When a $\mathrm{Cl_{C}}$ center in Ta$_3$Al$_2$C (space group P4$_1$32) (substitution level 1/4) is calculated with DFT (r2SCAN), the lattice constant a is 7.139 Å, the mean distance from the doped site to its 6 nearest neighbours is 2.402 Å and the change in volume per atom is 3.471 %.
When Ta$_2$VFe (space group Fm$\bar{3}$m) is calculated with DFT (r2SCAN), the lattice constant a is 6.160 Å, the density is 13.32 g/cm³, the mean distance to the nearest neighbour is 2.667 Å and the shortest distance between two atoms is 2.667 Å.